DFT results

formula	space group	case	functional	surface energy γ [J m⁻²]
WN	P63mc	(10-10) surface, 10.0 Å film	PBE	1.15
orthorhombic LiP$_5$(100)	Pna2$_1$	10.5 Å film	PET-OMAD-S (machine-learned potential)	0.64